crystal	space group	case	theory	remark	result
Ti2C	Fd-3m	neutral C vacancy, 24-atom cell, Ti-rich	PET-MAD-S 1.6 (machine-learned potential)	-	formation energy E_f 0.9 eV
hexagonal Sc6Ni3PtCu6	P-6, No. 174	-	PET-OMat-S (machine-learned potential)	-	formation energy from the elements -0.4 eV/atom
MgPd6Ag5	C2/m	neutral Pd vacancy (next to 7 Ag, 1 Mg and 4 Pd), 36-atom cell, from the pure elements	PET-MAD-S 1.6 (machine-learned potential)	-	formation energy E_f 0.9 eV
tetragonal ZrTiSi2Se2	P4mm, No. 99	neutral Se interstitial, vs. pure elements, 48 atoms/cell	TM	doubtful: it includes the strain energy of another functional's geometry	formation energy E_f 4.3 eV